Computed values

Compound; Symmetry; System; Method; Remark; Result
NiCo2TiSi5; P3m1; Mn atom occupying a Ti lattice site, substitution level 1/4; LDA; -; "density of states within about 0.4 eV of the Fermi energy 0.381 states/eV per atom; degree of spin polarisation around EF 0.90 %; M_tot per cell 0.439 Bohr magnetons; largest local magnetic moment (spin contribution) 0.585 Bohr magnetons"
AuCaAs(11-20) surface; P-6m2; 19.5 Å thick film; HSE06; -; theoretical electronic band gap 0.0 eV
IrNi7GeSi7; Pm; Au substituting for Ni (site 7 of 7), 1 in 14; r²SCAN; -; density of states within about 0.4 eV of the Fermi energy 0.268 states/eV per atom
GaTi2N; -; film, in (11-20) orientation,, slab thickness of about 9 Å, indexed in the ordered cell, Ti atoms nearest the surface replaced with Hf; HSE06; doubtful; work function Φ 3.3 eV
W3PN2; R32; -; WC; doubtful: it includes the strain energy of another functional's geometry; WN–WP mixing energy (P-6m2 endmembers as reference) 263.1 meV atom⁻¹
GaZn2LaGe; Imm2; -; r2SCAN+SOC; doubtful: it includes the strain energy of another functional's geometry; E_f -0.5 eV/atom
AlNbTi(11-20) surface; P63/mmc; 9.2 Å thick film; r2SCAN+rVV10; -; density of states within about 0.2 eV of the Fermi energy 0.876 states/eV per atom
PtPdLa3Ge4; Cm; -; MS2; doubtful: it includes the strain energy of another functional's geometry; La3Pt2Ge4–La3Pd2Ge4 mixing energy (C2/m endmembers as reference) 0.338 meV atom⁻¹
VNbO4; C2/c; Ni substituting for V, 1 in 4; r²SCAN; -; "unit cell dimension a 6.480 Å; cell length b 10.21 Å; c-axis length 4.845 Å; mean dopant–neighbour distance over the 6 closest atoms 2.045 Å; atomic volume change ΔΩ/Ω0 -0.731 %"
In4Ag3Ba; P4/mmm; -; HSE06; doubtful: it includes the strain energy of another functional's geometry; E_f -0.2 eV/atom
Mn3Si; Fm-3m; Ir atom occupying a Mn lattice site (next to 8 Mn), dopant: Ir, 8.33%; PBEsol+DMFT; -; "largest local d moment surviving at long times in the paramagnet 2.275 Bohr magnetons; maximum instantaneous local moment of a d shell 2.730 Bohr magnetons"
SnW2TaS8; Imm2; neutral Li interstitial, vs. pure elements, 24 atoms/cell; HSE06; doubtful: it includes the strain energy of another functional's geometry; E_f -1.7 eV